RPBE run on LaZnSn (P-6m2), compare: structure finished: volume in RPBE = 27.52 Å³ per atom, formation energy in RPBE = -0.620 eV per atom
HSE06 run on AlBaGeH (P3m1) finished: formation energy = -0.60 eV/atom
r2SCAN with spin-orbit coupling run on cesium hafnium oxide Cs2HfO3 (Cmcm) finished: spin splitting at the valence edge in r2SCAN = 0.000 meV, Rashba coefficient of the valence edge in r2SCAN = 0.00 eV Å, spin splitting at the conduction edge in r2SCAN = 0.000 meV, Rashba coefficient of the conduction edge in r2SCAN = 0.00 eV Å, valley splitting of the valence edge in r2SCAN = 0.000 meV
PBE run on niobium boride Nb2B3 (Cmcm) finished: net magnetic moment = 0.00 μB/atom
r2SCAN+rVV10 run on rubidium gold sulfide RbAuS3 (C2/m) finished: formation energy = -0.52 eV/atom
r2SCAN+rVV10 run on 211 MAX phase AlCNb2 finished: net magnetic moment = 0.00 μB/atom
r2SCAN+rVV10 run on HfSnO3 (R3m) finished: density = 8.07 g/cm³, energy above competing phases = 149 meV/atom, cohesive energy = 6.50 eV/atom
r2SCAN run on magnesium manganese phosphide Mg2MnP2 (Fdd2) finished: formation energy = -0.64 eV/atom
r2SCAN run on lithium iron nitride (P21/m) finished: calculated least direct gap = 1.32 eV
HSE06 run on CsNaBe2O3 (Cm) finished: calculated least direct gap = 4.45 eV
PBE run on Ti2VAl (Fm-3m) finished: net magnetic moment = 0.34 μB/atom
r2SCAN run on lithium gold hafnium telluride LiAuHfTe3 (P21/m) finished: density = 7.55 g/cm³, cohesive energy = 3.75 eV/atom
r2SCAN run on scandium tantalum molybdenum oxide ScTaMoO7 (P31c) finished: net magnetic moment = 0.00 μB/atom
constrained RPA (on PBEsol's bands without spin) run on Cs2CuF4 (I4/mmm) finished: repulsion U in the frontier d bands by constrained RPA = 7.3 eV, Hund's coupling J in the frontier d bands by constrained RPA = 0.57 eV, ratio U/W of the frontier d bands by constrained RPA = 4.00, ratio of the cost of moving an electron between two ions to its orbitals' spread by hopping = 3.43
r2SCAN run on protactinium platinum copper phosphide Pa3Pt2CuP3 (P-6m2) finished: volume = 18.6 Å³/atom
r2SCAN+U fit to orders run on vanadium monoxide (Pmmn), transition: Néel finished: mean-field Néel temperature by the fit to orders = 1163 K, Curie-Weiss temperature by the fit to orders = -2249 K, magnon bandwidth by the fit to orders = 222 meV, magnon speed by the fit to orders = 62.6 km/s
r2SCAN run on lithium manganese arsenide LiMnAs (P4/nmm) finished: net magnetic moment = 0.00 μB/atom
r2SCAN run on Y6OsCdZn (Immm) finished: net magnetic moment = 0.06 μB/atom
HSE06 run on Lu2TaO5(OH) (Pc) finished: density = 9.04 g/cm³, energy above competing phases = 32 meV/atom
r2SCAN run on lithium uranium oxide Li4UO5 (I4/m), without spin polarization finished: density = 5.78 g/cm³, cohesive energy = 5.31 eV/atom
DFT (HSE06) run on NiCr2S4 (C2/m), start: HSE06 finished: band gap of the HSE06 run from which G0W0 starts = 1.14 eV
r2SCAN run on LuAlO3 (P63/mmc) finished: net magnetic moment = 0.00 μB/atom
r2SCAN run on Th-Sc-Mn compound ThScMn4 (Cmc21) finished: net magnetic moment = 0.00 μB/atom
r2SCAN run on Mn-Pd-Al compound MnPdAl (P63/mmc) finished: volume = 14.8 Å³/atom